First-principles data

[r2SCAN] V-Mo-In compound V2Mo15In2 (P4/mmm, #123): mean atomic volume = 16.3 Å3/atom
[r2SCAN+rVV10] Cs2Sb2TeSe3 (P-1): mean atomic volume = 37.0 Å3/atom